Simulation summary

Within r2SCAN molecular dynamics, the recoil ejection of HfF from the surface of initially bare amorphous HfO2, then modified (O replaced by 2 F: 10.0 per nm²) (kick along the outward normal to the group HfF as a whole with ligands that it shared with its neighbours, which has 5 Hf-O, 2 Hf-F and 1 F-Hf bonds to the surface and whose Hf lies 3.97 Å below the highest atom, 1.19 nm² cell at 0 K, one trajectory after a recoil of 21.07 eV) (remark: may be off, as the trajectory didn't conserve energy well; a learned potential made the glass) is found to have an angle of departure from the surface normal as the recoiling HfF$_{2}$O comes clear of 46 degrees, a translational kinetic energy of HfF$_{2}$O parallel to the surface at the moment of escape of 0.95 eV, a ro-vibrational KE of HfF$_{2}$O upon detachment from the surface of 1.04 eV, a slab KE as the HfF$_{2}$O fragment clears the surface of 4.22 eV and a max atomic displacement (slab atoms, at the time of HfF$_{2}$O escape) of 2.35 Å.